[r²SCAN+rVV10] low-cristobalite SiO2(101) with 4.9 single silanol groups per square nanometre, reaction O-H* + CoCp(CO)2 → O-Co(CO)2* + CpH (first ligand exchange), 1.63 nm² cell: TS distance between the H and C atoms that become bonded = 1.19 Å, TS distance between the Co and O atoms that become bonded = 2.96 Å, d(O–H) at the TS (bond cleaved) = 1.96 Å, length of the shortest of 5 scissile Co–C bonds in the TS geometry = 2.06 Å, length of the longest of 5 scissile Co–C bonds in the TS geometry = 2.11 Å, νi(TS), lower bound = 80 cm⁻¹